non-crystalline InGaZnO₄, In atom (neighbours O at 2.13, 2.14, 2.19, 2.27, 2.30 and 2.34 Å; nearest metal Zn at 3.09 Å; 4.17 Å from the defect) at interstitial H (charge 0; as H on metal; nearest metals Zn at 1.6 Å, In at 2.0 Å, Zn at 2.5 Å, Zn at 2.7 Å and Ga at 3.0 Å) / LAK on r2SCAN geometries (remark: a learned potential made the glass; the structure isn't a minimum in HSE06; this form is never the stable one in HSE06) / l = 0 component of the spin population in the atom's PAW augmentation sphere: -0.001 electrons / on-site p spin magnetisation within the PAW radius: -0.001 electrons / d-orbital spin population in the atom's PAW sphere: 0.000 electrons